{"formula": "α-cristobalite SiO2(101) with a single-silanol density of 4.9 nm⁻²", "case": "band of the Si-O stretch of OH bonded to Si (the higher in wavenumber of 2 such; one mode per cell) at the reacting site after the step O-SiMe3* + SiH(NMe2)3 → O-SiH(NMe2)2* + SiMe3(NMe2) (earlier: SiMe3(NMe2) binds at O-H and loses NMe2 as HNMe2), 1.6 nm² surface cell", "xc": "PBEsol", "remark": "the product may have lower forms", "average length of the stretching bonds [angstrom]": 1.617}
{"formula": "bare monoclinic HfO2(001)", "case": "O atom (bonded to C and Al, and to Hf of the surface) of intact adsorbed AlMe2(OiPr), coverage 0.95 per nm²", "xc": "r2SCAN on r2SCAN+rVV10 geometries", "remark": "the surface is metastable, as it has a lower form; at best metastable, as a reacted form is lower; a bond of the surface opens", "ground-state Bader charge of O [e]": -1.32, "net Bader charge of the core-ionized oxygen atom, core-hole charge included [e]": -0.78, "gain in QTAIM electron population of the adsorbate due to the core hole (exaggerates the charge transfer)": 0.20}